Crystal & Symmetry & Case & Method & Remark & Result \\
\hline
bare Mo(110) surface & - & N atom (in C2H6NSi; bonded to 2 C and Si) of reacted SiH3(NMe2) (split into C2H6NSi (on Mo) and 3 × H (on Mo)), coverage = 0.89/nm2 & RPBE ΔSCF on r2SCAN+rVV10 geometries & not checked against measurements; other products may be lower & core-level N 1s binding-energy shift (relative to N bonded to 2 C and Si in gaseous SiH3(NMe2), after adding the adsorbate-free surface's work function) -1.49 eV \\
fully strained Al$_{0.25}$Ga$_{0.75}$N on (0001) GaN & - & N atom (bonded to 1 Al at 1.89 Å and 3 Ga at 1.95 to 1.96 Å; 3.2 Å from the defect's centre; 1.0 Å into the Al0.25Ga0.75N from the interface at the Ga face (0001) of GaN) at an N vacancy (charge 0; spin moment 1 μB; 1.6 Å into the GaN from the interface at the Ga face (0001) of GaN) in a stack & HSE06 ΔSCF & atoms' shifts narrowly missed their lab check; one small model of the interface; the alloy is an ordered stand-in; the mean of any spin-split line; includes this model's interface dipole & shift in the nitrogen 1s core-electron binding energy from its mean inside the pristine GaN -0.20 eV \\
hydroxylated hexagonal La2O3(0001), with 10.0 OH per nm² & - & N atom (in C6H16N2Zr; bonded to 2 C and Zr; accepting an H bond from O; one of 2 alike) of the adsorbed product of the step O-H* + O-Zr(NEtMe)3* → (O)2Zr(NEtMe)2* + HNEtMe (earlier: Zr(NEtMe)4 binds at O-H and loses NEtMe as HNEtMe), coverage 0.83 per nm² & PBEsol ΔSCF on r2SCAN+rVV10 geometries & not checked against measurements; one of several forms of this termination; the surface is metastable, as it has a lower form; the product may have lower forms; a little less sure, as it converged slowly & N 1s core-level shift with respect to N bound to 2 C and Zr in gaseous Zr(NEtMe)4 -1.90 eV \\
wurtzite GaN & - & vacancy-Sc pair (V$_{\mathrm{Ga}}$–Sc$_{\mathrm{Ga}}$), charge -3, atom: N with 2 Ga at 1.84 Å and 1 Sc at 1.93 Å, 1.9 Å from the defect & r2SCAN ΔSCF & such values missed their lab check & N 1s core-electron binding energy shift (ΔCEBE) relative to the pristine lattice -2.90 eV; initial-state component of the nitrogen 1s XPS chemical shift, referenced to the defect-free host -2.92 eV; final-state term of the N 1s CLS (referenced to the defect-free bulk) 0.02 eV \\
Si0.5Ge0.5(100)-(2×1), with one Cl on each dimer atom & - & N atom (in H8NSi3; bonded to 3 Si) of reacted trisilylamine (split into ClH8NSi3 (with Cl from the slab, with no bond to the surface) and H (on Ge)), coverage 0.82 per nm² & r2SCAN ΔSCF on r2SCAN+rVV10 geometries & not checked against measurements; one random arrangement of the alloy; other products may be lower & E$_{B}$(N 1s) − E$_{B}$(N 1s of N bonded to 3 Si in gas-phase SiH$_{3}$(NSi$_{2}$H$_{6}$)) -0.63 eV; N 1s BE shift, initial-state part (reference: N bonded to 3 Si in gas-phase SiH$_{3}$(NSi$_{2}$H$_{6}$)) 0.47 eV; electronic relaxation part of the nitrogen 1s XPS shift, referenced to N attached to 3 Si in SiH$_{3}$(NSi$_{2}$H$_{6}$) vapour -1.10 eV \\
polar-oriented GaN with SiO$_{2}$ overlayers & - & N atom (bonded to 1 Si at 1.68 Å and 3 Ga at 1.98 to 2.04 Å; bonded to the added Si; 1.5 Å into the GaN from the interface at the Ga face (0001) of GaN) at a Ga dangling bond (backed by three N) with Si in place of the Ga (charge +2; 1.3 Å into the GaN from the interface at the Ga face (0001) of GaN) in a stack & PBEsol ΔSCF on HSE06 geometries & atoms' shifts narrowly missed their lab check; one small model of the interface & N 1s chemical shift relative to the same atom in the absence of the defect 1.86 eV; N 1s binding-energy shift excluding final-state screening, vs. the same atom with no defect 1.79 eV; final-state (screening) contribution to the N 1s binding energy shift relative to the same atom in the defect-free structure 0.07 eV \\
polar-oriented Al$_{0.25}$Ga$_{0.75}$N with Si$_{3}$N$_{4}$ overlayers & - & N atom (bonded to 1 H at 1.01 Å and 3 Ga at 1.95 to 1.96 Å; bonded to the added H; 4.0 Å into the Al0.25Ga0.75N from the interface at the metal face (0001) of Al0.25Ga0.75N) at interstitial H (charge +1; 3.9 Å into the Al0.25Ga0.75N from the interface at the metal face (0001) of Al0.25Ga0.75N) in a stack & HSE06 ΔSCF & atoms' shifts narrowly missed their lab check; one small model of the interface & shift in the nitrogen 1s core-electron binding energy from its mean inside the pristine Al$_{0.25}$Ga$_{0.75}$N 1.35 eV \\
β-Ga$_{2}$O$_{3}$ (010) surface without adsorbates & - & N atom (in C2H6N; bonded to 2 C, and to 2 Ga of the surface) of reacted SiMe2(NMe2)2 (split into C4H12NSi (on Ga and O) and C2H6N (on Ga)), coverage = 0.73/nm2 & r2SCAN ΔSCF on r2SCAN+rVV10 geometries & not checked against measurements; the surface is metastable, as it has a lower form; other products may be lower & N 1s core-level binding energy minus that of N bonded to 2 C and one Si in SiMe2(NMe2)2(g) 1.33 eV; N 1s XPS binding energy shift due to initial-state effects, relative to N attached to 2 C and Si in bis(dimethylamino)dimethylsilane (BDMADMS) vapor 3.07 eV; N 1s ΔE$_{B}$, final-state part (ref. N bonded to 2 C and 1 Si in SiMe2(NMe2)2 gas) -1.74 eV \\
clean MgO(100) & - & N atom (bonded to 2 C and Zr, and to Mg of the surface; one of 3 alike) of intact adsorbed ZrCp(NMe2)3, coverage = 0.71/nm2 & r2SCAN ΔSCF on r2SCAN+rVV10 geometries & not checked against measurements; a bond of the surface opens & N 1s CLS relative to gas-phase ZrCp(NMe2)3 reference (N bonded to 2 C and Zr, mean over 3 atoms) -0.46 eV; initial-state part of the N 1s shift (relative to N bonded to 2 C and Zr in gaseous ZrCp(NMe2)3, a mean over 3 such atoms) 0.29 eV; final-state (screening) part of the N 1s shift (relative to N bonded to 2 C and Zr in gaseous ZrCp(NMe2)3, a mean over 3 such atoms) -0.75 eV \\
clean surface of InGaZnO$_{4}$ in the amorphous phase & - & N atom (in C4H12HfN2; bonded to 2 C and Hf, and to Zn of the surface) of the adsorbed product of the step Hf(NMe2)3* → Hf(NMe2)2* + NMe2* (earlier: Hf(NMe2)4 dissociates at its bond to NMe2), coverage = 0.86/nm2 & HSE06 ΔSCF on r2SCAN+rVV10 geometries & not checked against measurements; one small patch, and a learned potential made the glass; the product may have lower forms & core-level shift (CLS) of N 1s referenced to the N atom with 2 C and one Hf as nearest neighbors in an isolated Hf(NMe2)4 molecule 1.14 eV \\
bare Pt(111) surface & - & N atom (in C6H18N3Si; bonded to 2 C and Si, and to Pt of the surface; one of 2 alike) of reacted SiH(NMe2)3 (split into C6H18N3Si (on Pt) and H (on Pt)), coverage = 0.94/nm2 & PBEsol ΔSCF on r2SCAN+rVV10 geometries & not checked against measurements; other products may be lower & ΔBE(N 1s) vs. N bonded to 2 C and Si in SiH(NMe2)3(g) (adsorbate-free surface work function added) 1.05 eV \\
bare Ir(111) surface & - & N atom (bonded to 2 C and Hf) of intact adsorbed HfCp(NMe2)3, coverage = 0.98/nm2 & RPBE ΔSCF on r2SCAN+rVV10 geometries & not checked against measurements; partly dissociated, with a bond stretched by over 18%; the hole is probably overscreened in this small cell; a charge-transfer final state, so the main line may lie higher & core-level N 1s binding-energy shift (relative to N bonded to 2 C and Hf in gaseous HfCp(NMe2)3, a mean over 3 such atoms, after adding the adsorbate-free surface's work function) 0.18 eV \\
bare NiSi(010), in the setting Pnma, whose b is the shortest axis & - & N atom (bonded to C and W) of intact adsorbed W(NtBu)2(NMe2)2, coverage 0.44 per nm² & PBEsol ΔSCF on r2SCAN+rVV10 geometries & not checked against measurements; the thin slab distorts; the surface is metastable, as it has a lower form; partly dissociated, with a bond stretched by over 18% & core-level N 1s binding-energy shift (relative to N bonded to C and W in gaseous W(NtBu)2(NMe2)2, after adding the adsorbate-free surface's work function) 0.03 eV \\
bare W(110) surface & - & N atom (in C8H24N4Ta; bonded to 2 C and Ta, and to W of the surface; one of 3 alike) of the adsorbed product of the step Ta(NMe2)5 → Ta(NMe2)4* + NMe2*, coverage = 0.88/nm2 & r2SCAN ΔSCF on r2SCAN+rVV10 geometries & not checked against measurements; the product may have lower forms & core-level N 1s binding-energy shift (relative to N bonded to 2 C and Ta in gaseous Ta(NMe2)5, a mean over 5 such atoms, after adding the adsorbate-free surface's work function) 1.23 eV; initial-state part of the N 1s shift (relative to N bonded to 2 C and Ta in gaseous Ta(NMe2)5, a mean over 5 such atoms, after adding the adsorbate-free surface's work function) 3.25 eV; final-state (screening) part of the N 1s shift (relative to N bonded to 2 C and Ta in gaseous Ta(NMe2)5, a mean over 5 such atoms, after adding the adsorbate-free surface's work function) -2.02 eV \\
clean AlN(10$\bar{1}$0) & - & N atom (bonded to 2 H and N, and to Al of the surface; donating an H bond to N; one of 2 alike) of intact adsorbed N2H4, coverage = 1.08/nm2 & HSE06 ΔSCF on r2SCAN+rVV10 geometries & not checked against measurements & chemical shift ΔE$_{b}$ of the nitrogen 1s binding energy relative to nitrogen bonded to 2 hydrogen atoms and to nitrogen in N$_{2}$H$_{4}$ vapour 0.64 eV \\
Si2N2O & Cmc21 & Sc on Si's site, charge -1, atom: N with 2 Si at 1.66 Å and 1 Sc at 2.00 Å, 2.0 Å from the defect & r2SCAN ΔSCF & such values missed their lab check & N 1s core-electron binding energy shift (ΔCEBE) relative to the pristine lattice -2.00 eV; initial-state component of the nitrogen 1s XPS chemical shift, referenced to the defect-free host -1.82 eV; final-state term of the N 1s CLS (referenced to the defect-free bulk) -0.18 eV \\
bare Cu(111) surface & - & N atom (bonded to 2 C and Zr, and to Cu of the surface; one of 3 alike) of intact adsorbed ZrCp(NMe2)3, coverage = 0.67/nm2 & PBEsol ΔSCF on r2SCAN+rVV10 geometries & not checked against measurements & core-level N 1s binding-energy shift (relative to N bonded to 2 C and Zr in gaseous ZrCp(NMe2)3, a mean over 3 such atoms, after adding the adsorbate-free surface's work function) 0.51 eV \\
polar-oriented GaN with Si$_{3}$N$_{4}$ overlayers & - & N atom (bonded to 2 Si at 1.63 to 1.65 Å with an angle of 117°; 2.7 Å from the defect's centre; 3.5 Å into the amorphous Si3N4 from the interface at the Ga face (0001) of GaN) at an N vacancy (charge -1; 5.1 Å into the amorphous Si3N4 from the interface at the Ga face (0001) of GaN) in a stack & r2SCAN ΔSCF on HSE06 geometries & atoms' shifts narrowly missed their lab check; one small model of the interface; includes a wider rearrangement of the stack; atoms move off their sites; a lower structure may be missing & N 1s chemical shift relative to the same atom in the absence of the defect -2.18 eV \\
bixbyite In$_{2}$O$_{3}$ & Ia$\bar{3}$ & Ti-N pair (Ti$_{\mathrm{In}}$–N$_{\mathrm{O}}$), charge +2, on the In site with 6 O at 2.13 to 2.23 Å, atom: N with 1 O at 1.51 Å, 1 Ti at 1.93 Å and 2 In at 2.36 Å, part of the defect & r2SCAN ΔSCF & such values missed their lab check & N 1s XPS chemical shift vs. N on the O site (q = -1) 3.64 eV; N 1s BE shift due to initial-state effects, relative to the N-on-O defect at q = -1 3.30 eV; N 1s XPS shift due to final-state effects (referenced to nitrogen substituting for oxygen in the -1 charge state) 0.34 eV \\
beta-Si$_{3}$N$_{4}$ & - & Mg-Mg pair (Mg$_{\mathrm{Si}}$–Mg$_{\mathrm{Si}}$), charge -2, atom: N with 2 Si at 1.62 to 1.65 Å and 1 Mg at 1.93 Å, 1.9 Å from the defect & HSE06 ΔSCF on r2SCAN geometries & such values missed their lab check & N 1s core-level shift relative to the same site in the perfect crystal -2.58 eV; N 1s XPS chemical shift vs. the mean of all nitrogen sites in the defect-free crystal -2.48 eV \\
OH-terminated m-ZrO$_{2}$($\bar{1}$11) (4.5 bridging OH nm⁻²) & - & N atom (bonded to 2 C, and to Zr of the surface) of intact adsorbed imidazole, coverage = 0.75/nm2 & r2SCAN ΔSCF on r2SCAN+rVV10 geometries & not checked against measurements & core-level N 1s binding-energy shift (relative to N bonded to 2 C in gaseous imidazole) 0.02 eV; initial-state part of the N 1s shift (relative to N bonded to 2 C in gaseous imidazole) 1.45 eV; final-state (screening) part of the N 1s shift (relative to N bonded to 2 C in gaseous imidazole) -1.43 eV \\
hydroxylated anatase TiO2(001), with 4.7 terminal OH per nm² & - & N atom (bonded to 2 C) of intact adsorbed 1,2,4-triazole, coverage 0.78 per nm² & PBEsol ΔSCF on r2SCAN+rVV10 geometries & not checked against measurements; the real surface's full reconstruction is left out & core-level N 1s binding-energy shift (relative to N bonded to 2 C in gaseous triazole) -0.41 eV \\
chlorinated α-Al$_{2}$O$_{3}$(0001) (5.1 terminal Cl/nm², 5.1 bridging OH/nm²) & - & N atom (in C6H18N3Zr; bonded to 2 C and Zr; one of 2 alike) of the adsorbed product of the step O-H* + Zr(NMe2)4 → O-Zr(NMe2)3* + HNMe2, coverage = 0.73/nm2 & PBEsol ΔSCF on r2SCAN+rVV10 geometries & not checked against measurements; the product may have lower forms & N 1s binding energy shift with respect to N bound to 2 C and one Zr in gas-phase TDMAZr 1.99 eV \\
bare ($\bar{1}$11) surface of monoclinic HfO$_{2}$ & - & N atom (bonded to 2 C and Si) of intact adsorbed SiH(NMe2)3, coverage = 0.76/nm2 & HSE06 ΔSCF on r2SCAN+rVV10 geometries & not checked against measurements & N 1s CLS (ref.: N bonded to 2 C and Si in SiH(NMe2)3 gas) -0.37 eV \\
silanol-terminated SiO$_{2}$ (α-cristobalite, (101) face) with 4.9 single ≡Si–OH sites per nm² & - & N atom (in C7H13HfN2; bonded to 2 C and Hf; accepting an H bond from O) of the adsorbed product of the step O-Hf(C5H5)(NMe2)2* + NH3 → O-Hf(C5H5)(NH2)(NMe2)* + HNMe2 (earlier: HfCp(NMe2)3 binds at O-H and loses NMe2 as HNMe2), coverage = 0.61/nm2 & r2SCAN ΔSCF on r2SCAN+rVV10 geometries & not checked against measurements; the product may have lower forms & N 1s binding-energy shift relative to gas-phase HfCp(NMe2)3 (N bonded to 2 C and Hf), averaged over 3 atoms of this kind 0.67 eV; N 1s ΔE$_{i}$, initial-state part, relative to N bonded to 2 C and Hf in gaseous HfCp(NMe2)3, averaged over 3 such atoms 1.20 eV; final-state (screening) part of the N 1s shift relative to N bonded to 2 C and Hf in gaseous HfCp(NMe2)3, a mean over 3 such atoms -0.53 eV \\
bare Cu2O(111) & - & N atom (bonded to 2 C and Hf, and to Cu of the surface; one of 2 alike) of intact adsorbed HfCp(NMe2)3, coverage 0.81 per nm² & HSE06 ΔSCF on r2SCAN+rVV10 geometries & not checked against measurements; another termination may be more stable; the surface is metastable, as it has a lower form; partly dissociated, with a bond stretched by over 18% & N 1s binding-energy shift relative to gas-phase HfCp(NMe2)3 (N bonded to 2 C and Hf), averaged over 3 atoms of this kind 0.39 eV \\
bare Ta(110) surface & - & N atom (in C6H18HfN3; bonded to 2 C and Hf, and to Ta of the surface; one of 2 alike) of the adsorbed product of the step Hf(NMe2)4 → Hf(NMe2)3* + NMe2*, coverage = 0.81/nm2 & RPBE ΔSCF on r2SCAN+rVV10 geometries & not checked against measurements; the product may have lower forms & N 1s core-level shift relative to N bonded to 2 C and Hf in gas-phase Hf(NMe2)4 (adsorbate-free surface's work function added) 0.47 eV \\
monoclinic HfO$_{2}$(001) film with TaN(001) top and bottom electrodes & - & N atom (bonded to 5 Ta at 2.06 to 2.21 Å; 2.4 Å from the defect's centre; 2.1 Å into the electrode from the electrode's outer plane) at interstitial O (3.4 Å into the electrode from the electrode's outer plane) in a stack & r2SCAN ΔSCF & atoms' shifts narrowly missed their lab check; one small model of the interface; the stack has a lower, rebuilt form; includes a wider rearrangement of the stack & N 1s chemical shift relative to the same atom in the absence of the defect -0.78 eV \\
BN & F-43m & Si on B's site next to a vacancy of B, charge -2, atom: N with 3 B at 1.46 Å, 1.7 Å from the defect & HSE06 ΔSCF on r2SCAN geometries & such values missed their lab check & N 1s core-electron binding energy shift (ΔCEBE) relative to the pristine lattice -3.82 eV \\
hydroxylated bixbyite Y2O3(111), with 3.1 bridging OH per nm² & - & N atom (in C6H18N3Ti; bonded to 2 C and Ti, and to Y of the surface; one of 2 alike) of the adsorbed product of the step O-H* + Ti(NMe2)4 → O-Ti(NMe2)3* + HNMe2, coverage 0.52 per nm² & r2SCAN ΔSCF on r2SCAN+rVV10 geometries & not checked against measurements; the product may have lower forms & N 1s core-level shift with respect to N bound to 2 C and Ti in gaseous Ti(NMe2)4 -0.58 eV; initial-state part of the N 1s shift (relative to N bonded to 2 C and Ti in gaseous Ti(NMe2)4) 0.25 eV; final-state (screening) part of the N 1s shift (relative to N bonded to 2 C and Ti in gaseous Ti(NMe2)4) -0.83 eV \\
TaN(100) (cubic, clean, distorted) & - & N atom (bonded to O, and to Ta of the surface) of intact adsorbed NO, coverage = 0.65/nm2 & r2SCAN ΔSCF on r2SCAN+rVV10 geometries & not checked against measurements; the thin slab distorts; the surface is metastable, as it has a lower form; the slab is probably too thin, so it may be 0.4 eV off; a bond of the surface opens & E$_{B}$(N 1s) + Φ(adsorbate-free surface) − E$_{B}$(N 1s of N bonded to 3 H in gas-phase NH$_{3}$) -4.62 eV; N 1s binding-energy shift excluding final-state relaxation, with the pre-adsorption surface work function added (reference: N bonded to 3 H in gas-phase NH$_{3}$) 0.71 eV; final-state (FS) term of the N 1s CLS (ref. N bound to 3 H in NH$_{3}$ gas, adsorbate-free surface WF added) -5.33 eV \\
4H-SiC & - & N-Mg pair (N$_{\mathrm{C}}$–Mg$_{\mathrm{Si}}$), 4H polytype, charge -1, on the Si site with 4 C at 1.88 to 1.89 Å and the C site with 4 Si at 1.88 to 1.90 Å, atom: N with 3 Si at 1.82 Å and 1 Mg at 2.09 Å, part of the defect & PBEsol ΔSCF on r2SCAN geometries & such values missed their lab check & N 1s XPS chemical shift vs. N on the C site (q = +1) -1.60 eV \\